First-principles data

* AgIn(SeO4)2 (C2/m, No. 12): HSE06 calculated band gap 2.81 eV
* Mo4RhB4 (Amm2, No. 38): r2SCAN magnetization M 0.00 Bohr magnetons per atom
* Li2Nb3O3 (Amm2): r2SCAN calculated band gap 0.00 eV
* CoGa2VTe6 (P21/m, No. 11): r²SCAN+rVV10 magnetization M 0.00 Bohr magnetons per atom
* Sc2TiSi3 (Cmcm, No. 63): r2SCAN density 3.63 g/cm3, decomposition energy (negative if stable) 27 meV/atom, cohesive energy E_c 5.27 eV atom⁻¹, DOS(E_F) 0.42 per eV per atom
* Ti4Si (Fmmm, No. 69): r2SCAN magnetization M 0.03 Bohr magnetons per atom
* Pt2Al3Si (Cmc21, No. 36): r2SCAN V/N 16.2 Å^3/atom
* Cu2Ga2O5 (P-1, No. 2): r2SCAN density 6.12 g/cm3, decomposition energy (negative if stable) 34 meV/atom, cohesive energy E_c 4.54 eV atom⁻¹
* YGa3Ge (C2/m, No. 12): r2SCAN magnetization M 0.00 Bohr magnetons per atom
* HoCoFeCl7 (P-1, No. 2): r²SCAN+U+rVV10 ΔE_f -1.71 eV atom⁻¹
* Ca3Y2Sb4 (I4/mmm, No. 139): r2SCAN magnetization M 0.00 Bohr magnetons per atom
* NbFe2C2 (P-3m1, No. 164): r2SCAN density 7.51 g/cm3, decomposition energy (negative if stable) 208 meV/atom, cohesive energy E_c 6.25 eV atom⁻¹, DOS(E_F) 0.50 per eV per atom